DFT results

DFT-r2SCAN gives SrYCuS3 (space group Pnma) an avg. Bader charge (Sr) of 1.56 e, an avg. Bader charge (Y) of 2.00 e, an avg. Bader charge (Cu) of 0.39 e and an avg. Bader charge (S) of -1.32 e.
DFT-r2SCAN gives CaAg8Al4 (space group I4/mmm) a mean atomic volume of 18 Å³ per atom.
DFT-r2SCAN predicts that ScCo8 (space group I4/mmm) has a real part of the dielectric constant at a wavelength of 633 nm of -6.1 and an imaginary part of the relative permittivity at 633 nm of 23.
DFT-r2SCAN gives CaAuF5 (space group P-1) an E(VB) − E(VB−1) of 0.02 eV.
DFT-r2SCAN gives MgRh4 (space group I4/m) a volume-normalized absorption cross section of a small nanosphere in water (400–700 nm) of 8.8 μm²/μm³ and a volume-normalized absorption cross section of a small nanosphere in water (700–1350 nm) of 2.1 μm²/μm³.
DFT-r2SCAN predicts that Mg2Zn2Sn (space group Cmmm) has a ħω_p (intraband, unscreened) of 8.39 eV, an unscreened plasma energy (minimum over polarisation directions) of 7.50 eV, a lowest volume plasmon energy E_p of 12.41 eV, a −ε′/ε″ (633 nm) of 0.35, an α_s (opaque sample) of 20 % and a visible light transmittance of a 10 nm film of 13 %.
DFT-r2SCAN predicts that La10Ge3P3 (space group P-62m) has a number of electrons in occupied 5d states per La atom of 2.1, a La 5d-band center vs. E_F (occupied states) of -1.74 eV, a number of electrons in occupied 4f states per La atom of 0.2, a La 4f-band center vs. E_F (occupied states) of -1.50 eV, a number of electrons in occupied 4s states per Ge atom of 1.4 and a Ge 4s-band center vs. E_F (occupied states) of -7.89 eV.
DFT-r2SCAN gives LaFe2AsN (space group Cmcm) a modulus of the nitrogen nuclear quadrupole coupling e²Qq/h of 0.287 MHz and a position of the highest-frequency peak in the nitrogen NQR spectrum of 0.253 MHz.